Simulation summary

Formula & Space group & Functional & Bulk modulus K [GPa] \\
\hline
CrICl$_{2}$ & C2/m & r2SCAN+U+rVV10 & 22 \\
Cs2CaCl4 & I4/mmm & r2SCAN+rVV10 & 22 \\
CsGaS2-mC16 & C2/c & r2SCAN+rVV10 & 19 \\
Eu$_{3}$HgO & Pm$\bar{3}$m & r2SCAN+rVV10 & 55 \\
Sc2BiTe & R-3m & r2SCAN+rVV10 & 67 \\
Hf$_{7}$Te & Fm$\bar{3}$m & r2SCAN & 109 \\
FeBe$_{12}$ & I4/mmm & r2SCAN & 120 \\
Fe$_{5}$Co$_{6}$Al & Immm & r2SCAN & 201 \\